Simulation summary

At the PBEsol level, pyrite-type MgSe₂ shows a density of 4.567 g cm⁻³, a mean nearest-neighbour distance of 2.492 Å, an a-axis length of 6.423 Å and a ⟨d⟩ from the Se site to its 4 NNs of 2.625 Å.